DFT results

polar Pca2₁ ZrO<sub>2</sub> containing Lu on 6.25% of cation sites together with compensating O-site vacancies on 1.56% of O sites, lattice-matched to the polar phase's (001) plane under -2% biaxial strain, own minimum-energy orientation, cation disorder from a single Zr<sub>30</sub>Lu<sub>2</sub>O<sub>63</sub> SQS | DFT (PBEsol) (remark: not checked against measurements) | pseudocubic short-axis length 4.960 Å | intermediate pseudo-cubic cell parameter 5.155 Å | longest pseudocubic lattice parameter 5.285 Å
clean (10-10)-oriented GaN surface, C atom (bonded to H and 2 C; C-C 1.38 to 1.41 Å) of intact adsorbed Pt(MeCp)Me3, surface coverage 1.01 nm⁻² | r2SCAN+rVV10 (remark: partly dissociated, with a bond stretched by over 18%; at best metastable, as a reacted form is lower) | d(C–H) 1.08 Å | height relative to the topmost heavy atom of the surface before adsorption 3.6 Å
F⁻-induced Ge-Ge bond breaking in Ge(GeH<sub>3</sub>)(OH)<sub>2</sub>-GeH<sub>3</sub> (a germanium cluster model) in water, 4 extra explicit H2O, [etchant] = 1 M, associative pathway | LC-ωPBE-D3(BJ)/SMD//B3LYP-D4 (remark: this method missed its lab check) | product-complex free energy at 25 °C, referenced to the free reactants 47.3 kJ mol⁻¹
bare Ta(110) surface, N atom (in NH2; bonded to 2 H, and to 3 Ta of the surface) of the adsorbed product of the step NH3 → NH2* + H* (NH3 dissociates at a bond to H), surface coverage 0.81 nm⁻² | r2SCAN ΔSCF on r2SCAN+rVV10 geometries (remark: not checked against measurements; the product may have lower forms) | N 1s BE shift from N with 3 bonded H neighbors in NH<sub>3</sub> vapor (WF of the adsorbate-free surface added) -2.07 eV | nitrogen 1s chemical shift (initial-state part, relative to nitrogen bonded to 3 H in NH<sub>3</sub> vapour, after adding the work function of the surface without adsorbates) 2.42 eV | final-state (FS) term of the N 1s CLS (ref. N bound to 3 H in NH<sub>3</sub> gas, adsorbate-free surface WF added) -4.49 eV
bare NiSi(010), in the setting Pnma, whose b is the shortest axis, Mg atom (bonded to 5 C, and to 2 Ni and Si of the surface) of adsorbed MgCp2 (with a ligand detached from its metal), coverage 0.89 per nm² | r2SCAN ΔSCF on r2SCAN+rVV10 geometries (remark: not checked against measurements; the thin slab distorts; the surface is metastable, as it has a lower form; partly dissociated, with a bond stretched by over 18%; at best metastable, as a reacted form is lower) | core-level Mg 2p3/2 binding-energy shift (relative to Mg bonded to 10 C in gaseous MgCp2, after adding the adsorbate-free surface's work function) -1.44 eV | initial-state part of the Mg 2p3/2 shift (relative to Mg bonded to 10 C in gaseous MgCp2, after adding the adsorbate-free surface's work function) 1.14 eV | final-state (screening) part of the Mg 2p3/2 shift (relative to Mg bonded to 10 C in gaseous MgCp2, after adding the adsorbate-free surface's work function) -2.58 eV
surface-fluorinated (-111)-oriented monoclinic HfO<sub>2</sub> (fluorine areal density 18.3 nm⁻²), N atom (bonded to 2 C and Sn, and to Hf of the surface; one of 2 alike) of intact adsorbed Sn(NMe2)4, surface coverage 0.76 nm⁻² | r2SCAN on r2SCAN+rVV10 geometries (remark: the surface is metastable, as it has a lower form; a bond of the surface opens) | ground-state QTAIM charge of N -1.25 e | Q<sub>Bader</sub> of N (final state, incl. core-hole charge) -1.19 e | number of electrons gained by the adsorbate on core-hole formation from Bader analysis, which overestimates the charge transfer 0.14 | spread of initial-state N 1s binding-energy shifts over like sites (maximum minus minimum) 0.06 eV
a Si vacancy near the interface of SiO2 on 4H-SiC(11-20), 6.8 Å into the 4H-SiC from interface 1, at a site bonded to 4 C | HISS (remark: one site in one model; one charge is only metastable; the same calculation in HSE06 missed its lab check) | Fermi level above the 4H-SiC VBM at which charge states -3 and -4 have equal formation energy 3.83 eV
amorphous indium gallium zinc oxide with an atomic ratio of In:Ga:Zn = 3:1:1, In atom (bonded to 6 O; 3.88 Å from the defect) at an O vacancy holding one H (charge -1; as H on metal; the missing O was bonded to 2 In and 2 Zn; nearest metals Zn at 1.7 Å, In at 1.9 Å, Zn at 2.2 Å, In at 2.4 Å and Zn at 3.3 Å) | HSE06 on r2SCAN geometries (remark: such values missed their lab check, which had only other elements; a learned potential made the glass; it may ionize in a larger cell; metals trap two of the electrons, and in HSE06 such forms are almost never as stable as charge +1) | C_Q(¹¹⁵In) 247 MHz
amorphous indium gallium zinc oxide with an atomic ratio of In:Ga:Zn = 2:3:1, O atom (of a hydroxyl; neighbours Zn at 1.94 Å (which has 5 O), In at 2.05 Å (6 O), In at 2.52 Å (6 O); H at 1.004 Å; 1.0 Å from the defect) at interstitial H (charge -1; as a hydroxyl; nearest metals Ga at 2.3 Å, Zn at 2.5 Å, In at 2.6 Å, Ga at 3.1 Å and In at 3.1 Å) | LAK on r2SCAN geometries (remark: such values missed their lab check; a learned potential made the glass; metals trap two of the electrons, and in HSE06 such forms are almost never as stable as charge +1; includes a lasting rearrangement of the glass; the sign means little, as η is near 1) | ¹⁷O quadrupolar coupling constant C_Q -5.10 MHz | electric-field-gradient (EFG) asymmetry η 0.81
amorphous In-Ga oxide (In:Ga = 3:1), In atom (bonded to 6 O at 2.02 to 2.60 Å), defect-free, quenched sample 7 | r2SCAN with semicore states (remark: such values missed their lab check, which had only other elements; a learned potential made the glass) | C_Q(¹¹⁵In) 369 MHz
B3 aluminum arsenide, complex formed by a substitutional carbon impurity at the arsenic site and a substitutional oxygen impurity at the arsenic site, charge 0, atom: C with 4 Al at 1.94 to 2.03 Å, part of the defect | PBEsol ΔSCF on r2SCAN geometries (remark: such values missed their lab check; one k-point can split like atoms by about 0.3 eV) | C 1s core-level binding energy shift relative to substitutional C on the As site in charge state -1 0.41 eV
aqueous oxidation of the Si-H bond of SiF3-H by peracetic acid with HF, 3 extra waters included explicitly, relative to the preassociated etchant at 1 M, multistep oxidation path | ωB97M-V/C-PCM//B3LYP-D4 (remark: this method missed its lab check; the change with temperature is unreliable) | log10 of the Eyring rate constant per bond (s⁻¹) at 80 °C and 1 M preassociated etchant -1.6